Q: What does LDA give for Se2Br (space group C2/m)?
A: The E_f is -0.2 eV per atom.

Q: What does MS-B86bl give for Y3SiN (space group Cmcm)?
A: The DOS near E_F (about ±0.2 eV) is 0.854 states/eV per atom.

Task: estimate the r2SCAN+D3(BJ) result for ICl3 (iodine trichloride) (space group P-1) (at 0.5 GPa) (remark: doubtful).
Answer: electron band mass 0.57 m_e

Q: What does PET-OMAD-S (machine-learned potential) give for TaIr3Al2 (space group P63/mmc)?
A: The cell volume per atom is 15 A^3/atom.

Task: estimate the LDA result for Sn3Sr4Si (space group Pmm2) (+3% uniaxial strain along [001]).
Answer: DOS near E_F (about ±0.2 eV) 0.444 states/eV per atom, strain energy 5.381 meV/atom and uniaxial normal stress (compression negative) 1.825 GPa

Q: What does AM05 give for Co3RuGeSi3 (space group R3) (-1% biaxial strain in the (0001) plane) (remark: doubtful: the smearing may have much effect on the result)?
A: The largest atomic spin magnetic moment is 0.009 μB.

Q: What does WC give for CoPt7 (space group Fm-3m) (on the lattice of Ru7Co)?
A: The DOS near E_F (about ±0.2 eV) is 1.270 states/eV per atom, the spin polarization near the Fermi level is -22.03 % and the largest atomic spin magnetic moment is 1.914 μB.

Task: estimate the optB88-vdW result for In3Ga4P6As (space group Cm) (-2.25% biaxial strain in the (100) plane, other dimensions held).
Answer: computed energy band gap 1.2 eV

Task: estimate the LDA result for Ni2Mn3Cr (space group Amm2) (at 12 GPa).
Answer: DOS near E_F (about ±0.2 eV) 1.239 states/eV per atom

Task: estimate the PBEsol result for Na2RbCsSeS (space group Amm2) (remark: doubtful: it relaxed to a cell whose proportions differ from the given one's by over 8%).
Answer: cell volume per atom 30 A^3/atom

Q: What does HSE06 give for SrCF (space group C2/m) (-3% biaxial strain in the (001) plane)?
A: The computed energy band gap is 5.2 eV.

Task: estimate the LDA result for Sc4Ru3Pd (space group I41/amd).
Answer: computed energy band gap 0.0 eV

Q: What does PBEsol give for NiCo2Fe (space group P4/mmm) (remark: without LO-TO splitting)?
A: The highest-frequency Γ mode without LO–TO splitting is 290 cm-1.

Task: estimate the r2SCAN result for GaAlNSb (space group Pmc21).
Answer: cell parameter a 3.714 Å, unit-cell parameter b 6.557 Å, c lattice constant 6.044 Å, density 5.245 g/cc and ⟨d_NN⟩ 2.132 Å

Q: What does PBEsol give for Ga5Te6 (space group C2/m)?
A: The average Ga-site bond length (6 nearest neighbors) is 2.862 Å.

Q: What does HSE06 give for Pb2STe (space group Cmmm)?
A: The total energy with respect to the I41/amd-ordered phase is -24.96 meV/atom.

Q: What does HSE06 give for CuLaGe (space group P-6m2) (on the lattice of UCuGe)?
A: The computed energy band gap is 0.0 eV.

Task: estimate the HSE06+D3 result for Si8H19AlCl2N2 (space group P21).
Answer: density 1.272 g/cc, ⟨d_NN⟩ 1.558 Å, cell parameter a 8.661 Å, unit-cell parameter b 10.75 Å, c lattice constant 11.00 Å and lattice parameter β (conventional cell) 109.5 deg

Q: What does r2SCAN+D3(BJ) give for ReTiSe2Te2 (space group C2/m)?
A: The cell volume per atom is 23 A^3/atom.

Q: What does PET-MAD-S 1.6 (machine-learned potential) give for AuPt3As8 (space group R-3)?
A: The lowest zone-center optical phonon frequency (negative if imaginary) is 88.77 cm-1.

Task: estimate the LDA result for Zn3CrSe4 (space group P-43m) (spins ferromagnetic).
Answer: DOS near E_F (about ±0.4 eV) 0.486 states/eV per atom, spin polarization near the Fermi level 99.91 % and largest atomic spin magnetic moment 3.135 μB

Q: What does optPBE-vdW give for AlAuTe2 (space group I-42d) (remark: without LO-TO splitting)?
A: The highest-frequency Γ mode without LO–TO splitting is 294 cm-1.

Task: estimate the HSE06+D3 result for C6H12Se2 (space group P-1) (at 1 GPa).
Answer: cell volume per atom 10 A^3/atom

Task: estimate the PBEsol result for Sb4As2SeS2 (space group P-1) (P-1 order).
Answer: total energy with respect to the C2/m-ordered phase -2.239 meV/atom

Q: What does SCAN give for CsPH (space group P1)?
A: The orientationally averaged effective hole mass (harmonic average) is 2.679 m_e.

Q: What does SCAN+rVV10 give for IrCrTe (space group Cmcm)?
A: The DOS near E_F (about ±0.2 eV) is 0.335 states/eV per atom.

Q: What does vdW-DF-C09 give for SbGaSeTe2 (space group R3m) (at 1 GPa)?
A: The computed energy band gap is 0.0 eV.

Task: estimate the PET-OMAD-S (machine-learned potential) result for Sn2Ge2Pb3 (space group R3m) (remark: without LO-TO splitting).
Answer: highest-frequency Γ mode without LO–TO splitting 224 cm-1

Q: What does PBEsol give for NaSnSb (space group P63mc)?
A: The cell volume per atom is 31 A^3/atom.

Q: What does r2SCAN give for HfZr2CoNi2Al3 (space group Amm2) (+1% biaxial strain in the (001) plane)?
A: The DOS near E_F (about ±0.2 eV) is 0.633 states/eV per atom, the strain energy is 2.269 meV/atom and the average in-plane stress (tensile positive) is 2.291 GPa.

Q: What does HSEsol give for Sn2Hf6As (space group P-62m)?
A: The DOS near E_F (about ±0.2 eV) is 0.269 states/eV per atom.

Task: estimate the PET-OMat-S (machine-learned potential) result for NbTaZnSb3 (space group I212121).
Answer: E_f -0.2 eV per atom